compound  case  theory  remark  surface energy per unit area (mean of both faces) [J m⁻²]  ΔE vs. bulk monoclinic (P21/c) [meV per cation]  absolute electrostatic potential energy difference between the vacuum regions on either side of the slab [eV]
free-standing (101) slab of tetragonal (P42/nmc) HfO2 with 5 cation layers  hkl relative to a 3.6 Å × 3.6 Å × 5.2 Å cell, unpassivated  LDA on r²SCAN+rVV10 geometries  not checked against measurements; it may have no barrier to the lower form; only metastable  1.48  526.8  0.00